{"formula": "tetragonal Al3CuAs2Se2", "sg": "P-4m2", "xc": "hybrid DFT (HSE06)", "total magnetic moment per atom [μB per atom]": 0.00}
{"formula": "triclinic RuZn3Hg8Te12", "sg": "P1", "xc": "r2SCAN+rVV10", "volume [Å³/atom]": 32.2}
{"formula": "tetragonal GeSiS4", "sg": "I-4", "case": "(110) face", "xc": "the study of adsorption in HSE06 (starting from r2SCAN+rVV10's structures)", "HSE06 adsorption energy of CO [eV]": -0.15}
{"formula": "MgTe", "sg": "F-43m", "xc": "r2SCAN+rVV10", "remark": "no self-trapped carrier was found", "self-trapped hole (STH) binding energy [eV]": 0.00}
{"formula": "triclinic Zr8MgPb7O24", "sg": "P1", "xc": "B3LYP", "formation energy from the elements [eV atom⁻¹]": -2.78}
{"formula": "ScVO3", "sg": "Ibca", "xc": "r2SCAN+U", "formation energy from the elements [eV atom⁻¹]": -3.22}
{"formula": "rhombohedral Zr16ScBi15O56", "sg": "R-3m", "xc": "hybrid DFT (HSE06)", "calculated band gap [eV]": 4.00}
{"formula": "orthorhombic CdHgOSe", "sg": "Pca21", "xc": "HSEsol", "formation energy from the elements [eV atom⁻¹]": -0.58}
{"formula": "orthorhombic AlGaCu2Se4", "sg": "P2221", "xc": "hybrid DFT (HSE06)", "calculated band gap [eV]": 1.75, "measured": "CuAl0.5Ga0.5Se2 (alloy): band gap = 2.21 eV (single crystal, 10 K, from A exciton series, wavelength-modulated reflectivity)"}
{"formula": "orthorhombic InZnPd", "sg": "Pnma", "xc": "r2SCAN+rVV10", "formation energy from the elements [eV atom⁻¹]": -0.43}
{"formula": "sodalite-type Al6Sr4O12S", "xc": "an estimate of Ce³⁺'s light (r2SCAN+U ΔSCF and a learned potential's force constants, scaled to measurement)", "estimated Ce³⁺ 5d→4f emission energy [eV]": 3.67}
{"formula": "orthorhombic CuPd6Mn2", "sg": "Immm", "xc": "DFT (r2SCAN)", "bulk elastic modulus [GPa]": 159}
{"formula": "tetragonal Bi2Ti2SrO", "sg": "P4/mmm", "xc": "DFT (r2SCAN)", "formation energy from the elements [eV atom⁻¹]": -1.36}
{"formula": "Sc6Co16Si7", "sg": "Fm-3m", "xc": "r2SCAN, from the Fermi surface", "average plasma frequency ωp [eV]": 1.44}
{"formula": "orthorhombic AIS", "case": "H_i center", "xc": "a hydrogen-like model (on r2SCAN's band mass)", "remark": "a hydrogen-like estimate", "donor level below the CBM [eV]": 0.02, "trap depth of the deepest defect level, relative to the nearest band edge [eV]": 0.02}
{"formula": "cubic PdMgY4", "sg": "F-43m", "xc": "DFT (r2SCAN)", "bulk elastic modulus [GPa]": 51}
{"formula": "AgZn3InS5", "sg": "C2221", "xc": "DFT (r2SCAN)", "D_calc [g/cc]": 4.49, "energy relative to competing phases [meV per atom]": 18, "atomisation energy per atom [eV atom⁻¹]": 3.25}
{"formula": "Sr24Hf5WO36", "sg": "P-3", "case": "(010) surface", "xc": "DFT (r2SCAN)", "E_surf [J m-2]": 0.98}
{"formula": "cubic SnAlCo2", "sg": "Fm-3m", "case": "(311) face", "xc": "DFT (r2SCAN)", "E_surf [J m-2]": 1.61}
{"formula": "hexagonal PrLiP", "sg": "P63/mmc", "xc": "r2SCAN+rVV10", "remark": "4f moments left out", "maximum local magnetic moment [Bohr magnetons]": 0.19, "magnetization [T]": 0.11, "magnitude of the spin polarisation of the Fermi-level density of states [%]": 13, "lowest energy among non-FM spin configurations, referenced to FM [meV per magnetic atom]": 23}
{"formula": "triclinic H12O4RhHfF12", "sg": "P-1", "xc": "r2SCAN+rVV10", "modulus of elasticity in shear [GPa]": 10, "E [GPa]": 25}
{"formula": "G-phase Al16Ni7Ti6", "xc": "DFT (r2SCAN)", "modulus of elasticity in shear [GPa]": 103, "E [GPa]": 250}
{"formula": "orthorhombic CoMgSi2", "sg": "Cmcm", "case": "(010) face", "xc": "the study of adsorption in the RPA (on RPBE's orbitals and structures)", "RPA energy of atop CO relative to its most stable non-atop site [eV]": 0.05}
{"formula": "orthorhombic CdSr3O4", "sg": "Cmmm", "case": "(201) face", "xc": "band alignment in G0W0 (on r2SCAN's bands)", "E_vac − E_VBM at the G0W0 level [eV]": 5.30, "EA (G0W0, most stable surface) [eV]": 1.25}
{"formula": "FeCo5", "sg": "P-3m1", "xc": "DFT (r2SCAN)", "volume [Å³/atom]": 11.1}
{"formula": "TiTa8", "sg": "I4/mmm", "xc": "DFT (r2SCAN)", "modulus of elasticity in shear [GPa]": 49, "E [GPa]": 136}
{"formula": "Ca2ZnO3", "sg": "Cmc21", "xc": "hybrid DFT (HSE06)", "formation energy from the elements [eV atom⁻¹]": -2.43}
{"formula": "orthorhombic Sc2La2O5", "sg": "Imma", "case": "(031) face", "xc": "r2SCAN+rVV10", "electron work function [eV]": 3.04}
{"formula": "CsAg3Se2", "sg": "C2/m", "xc": "r2SCAN+rVV10", "D_calc [g/cc]": 6.63, "energy relative to competing phases [meV per atom]": -19, "atomisation energy per atom [eV atom⁻¹]": 3.14}
{"formula": "monoclinic HfSr2Li2Se5", "sg": "C2/m", "xc": "DFT (r2SCAN)", "formation energy from the elements [eV atom⁻¹]": -1.83}
{"formula": "cubic AlGa3P4", "sg": "P-43m", "case": "Mo_Al center", "xc": "the study of a defect in HSE06 (with r2SCAN's lattice and size correction)", "donor level below the CBM (HSE06) [eV]": 1.22, "HSE06 acceptor ionisation energy of the defect, measured from the top of the valence band [eV]": 1.62, "deepest defect level from the nearest band edge (HSE06) [eV]": 1.08}
{"formula": "RbPO2NH", "sg": "R-3", "xc": "hybrid DFT (HSE06)", "calculated band gap [eV]": 6.92}